Calculated properties

DFT (r2SCAN) predicts that the (111) surface of Heusler Cu2InTi has a work function of 4.6 eV. DFT (r2SCAN) gives the (211) surface of Ca2Cu2Ga in Immm a work function of 3.2 eV. DFT (r2SCAN) predicts that the (001) surface of HfNiCu2 in Pmmn (no spin) has a work function of 4.5 eV. DFT (r2SCAN) gives the (221) surface of B2 GaRu in Pm-3m, no. 221 a work function of 4.8 eV. DFT (r2SCAN) predicts that the (131) surface of HfSi6Ti2 in Cmcm, no. 63 has a work function of 4.3 eV. DFT (r2SCAN) gives the (11-20) surface of Al5Co3MnNi in R3m, no. 160 a work function of 4.7 eV. DFT (r2SCAN) gives the (130) surface of BaIn2Pd in Cmcm, no. 63 a work function of 3.4 eV. r2SCAN+rVV10 gives the (0001) surface of BaC6 in P63/mmc, no. 194 (differently terminated) a work function of 2.6 eV. r2SCAN+rVV10 predicts that the (20-21) surface of NaRb2 in P63/mmc, no. 194 has a work function of 2.2 eV. DFT (r2SCAN) predicts that the (310) surface of C4Hf4Zr in I4/m, no. 87 has a work function of 3.5 eV. DFT (r2SCAN) gives the (0001) surface of CuSnZr in P63/mmc, no. 194 a work function of 2.9 eV. r2SCAN+rVV10 gives the (110) surface of BiSn2Sr in P4/mmm, no. 123 a work function of 3.8 eV. DFT-PBEsol predicts that the (10-12) surface of InNSc2 in P63/mmc, no. 194 has a work function of 3.2 eV. DFT (r2SCAN) predicts that the (210) surface of BaGePd in P213, no. 198 has a work function of 3.1 eV. DFT (r2SCAN) gives the (101) surface of F4KS2U2 in I4/mmm, no. 139 a work function of 3.6 eV. DFT (r2SCAN) gives the (01-12) surface of AlGa2Ni2 in P-3m1, no. 164 (NSP calculation) a work function of 4.8 eV. DFT (r2SCAN) predicts that the (012) surface of B2MnRh in P21/c, no. 14 has a work function of 4.9 eV. DFT (r2SCAN) gives the (001) surface of Al4PtRu2 in I4/mmm, no. 139 a work function of 3.0 eV. DFT (r2SCAN) gives the (001) surface of YAsS in Cmce a work function of 5.3 eV. DFT (r2SCAN) predicts that the (0001) surface of GeLiNi in P63/mmc, no. 194 (NSP calculation) has a work function of 3.3 eV. DFT (r2SCAN) predicts that the (021) surface of CoNi2 in Cmcm, no. 63 has a work function of 4.8 eV. DFT (r2SCAN) predicts that the (10-11) surface of AsCr in P63/mmc, no. 194 has a work function of 4.3 eV. DFT-PBEsol gives the (111) surface of Ti2ReAl in Fm-3m a work function of 4.1 eV. DFT (r2SCAN) predicts that the (001) surface of NTiZr2 in Immm, no. 71 has a work function of 3.2 eV.